First-principles data

Compound & Symmetry & Functional & Formation energy [eV/atom] & measured \\
\hline
iron(II,III) oxide & I2$_{1}$2$_{1}$2$_{1}$ & r²SCAN+U & -1.6 & Fe3O4 (magnetite, α, Fd-3m): formation enthalpy -1118.4 kJ/mol (298 K) \\